Calculated properties

crystal & space group & case & functional & remark & mean phonon-defect scattering rate at 2 THz (mass perturbation only) [ns⁻¹] & mean phonon-defect scattering rate at 3 THz (mass perturbation only) [ns⁻¹] & mean phonon-defect scattering rate at 4 THz (mass perturbation only) [ns⁻¹] & mean phonon-defect scattering rate at 6 THz (mass perturbation only) [ns⁻¹] & mean phonon-defect scattering rate at 8 THz (mass perturbation only) [ns⁻¹] & mean phonon-defect scattering rate at 12 THz (mass perturbation only) [ns⁻¹] \\
\hline
3C-SiC & F-43m & Zn on Si's site, charge -2, no free-carrier scattering, 1e20 defects/cm³ & PBEsol (partly with r2SCAN force constants) + T-matrix and Boltzmann transport & the same calculation in r2SCAN missed its lab check on dopants that give free carriers & 0.15 & 0.97 & 4.5 & 77 & 95 & 45 \\